DFT results

formula, space group, system, theory, remark, result, experiment
La4In5Se13, "Pbam, no. 55", -, PBEsol, -, B_0 61 GPa, -
SbNbO4, "C2/c, no. 15", -, r2SCAN, -, ρ 5.900 g/cc; average nearest-neighbour interatomic distance 1.987 Å; cell parameter a 7.001 Å; length of lattice vector b 11.19 Å; lattice parameter c 4.973 Å; average distance from the Sb site to its 8 nearest neighbors 2.481 Å, "SbNbO4 (stibiocolumbite, Pna21): density 5.68 g/cm³ (calculated from unit cell, X-ray)"
Co3PtCu, "R3m, no. 160", pressurized to 2.5 GPa, r2SCAN, -, mean atomic volume 12.0 Å³/atom, -
MoRuIrO6, "P3m1, no. 156", under biaxial strain of -1.2% in the (0001) plane, MS1, -, magnetic moment per atom 0.21 μ_B/atom, -
Ag7Cu, "R-3m, no. 166", under biaxial strain of -2% in the (0001) plane, MEAM (force field), -, mean atomic volume 16.0 Å³/atom, -
PdNi3B2, "Fmm2, no. 42", +1% uniaxial strain parallel to [100], r2SCAN, -, cell parameter a 4.435 Å; length of lattice vector b 7.198 Å; lattice parameter c 7.096 Å; ρ 8.918 g/cc; average nearest-neighbour interatomic distance 2.143 Å; minimum first-shell distance around Ni 2.121 Å, -
Ti2PSb, P63/mmc, -, r2SCAN, -, average DOS within approximately ±0.2 eV of the Fermi level 0.357 states/eV per atom, -
ErMg2La, "Fm-3m, no. 225", -, PBEsol, "doubtful: the run may have ended in a false, metastable or unconverged electronic or spin state", mean atomic volume 28.8 Å³/atom, -
MgZrPd, "P-62m, no. 189", -, PBEsol, -, lowest zone-center optical phonon frequency (negative if imaginary) 92.16 cm⁻¹, -
Pb2Ge3C, P3m1, on the lattice of Sn2Ge3C, r2SCAN, -, average nearest-neighbour interatomic distance 2.268 Å; mean first-shell distance ⟨R⟩ for the Pb site 2.544 Å, -
Zr3SiN, "Cmcm, no. 63", -, r2SCAN, -, average DOS within approximately ±0.2 eV of the Fermi level 0.426 states/eV per atom, -
C12H12S4, "P2_1/c, no. 14", -, LDA, -, directional harmonic mean hole mass ⟨1/m_h*⟩⁻¹ 0.736 m_0, -